Ce₃Rh₄Si₄ in Immm, No. 71
functional: r2SCAN
first-neighbor distance r(Si–Si): 2.36 Å
nearest-neighbour bond length d(Rh–Si): 2.38 Å
nearest-neighbour bond length d(Ce–Si): 3.10 Å

Ca2Ir2O7 in Fd-3m
functional: r2SCAN
electric field gradient (EFG) V_zz at calcium nuclei: -8.95 ×10²¹ V/m²
EFG asymmetry parameter η at the Ca site: 0.00
absolute value of eQV_zz/h at the calcium nucleus: 8.83 MHz
position of the highest-frequency peak in the calcium NQR spectrum: 1.89 MHz